First-principles data

Crystal, Space group, System, Method, Surface energy [J/m2]
Cl6Mg2Sr, P-31m, (10-11) surface plane, r²SCAN+rVV10, 0.36